We ran PBEsol+DMFT on TiNb2Mn3 (P4/mmm) (+2.4% uniaxial strain along [001]) and found that its largest lasting moment of a d shell in the paramagnet is 0.286 μB, its largest instantaneous moment of a d shell is 1.907 μB and its mass enhancement of the quasiparticles is 1.378.
We ran PBEsol+DMFT on V3Mn4Ga (Pmmm) and found that its largest lasting moment of a d shell in the paramagnet is 0.600 μB, its largest instantaneous moment of a d shell is 1.994 μB and its mass enhancement of the quasiparticles is 1.508.
We ran PBEsol+DMFT on NiTlTe (C2/m) and found that its largest lasting moment of a d shell in the paramagnet is 0.050 μB, its largest instantaneous moment of a d shell is 0.954 μB and its mass enhancement of the quasiparticles is 1.185.
We ran PBEsol+DMFT on CoPtFe5 (R3m) and found that its largest lasting moment of a d shell in the paramagnet is 2.262 μB and its largest instantaneous moment of a d shell is 2.631 μB.